First-principles data

HSE run on monoclinic Sn7Ga2O6 [C2/m] finished: calculated band gap Eg = 0.00 eV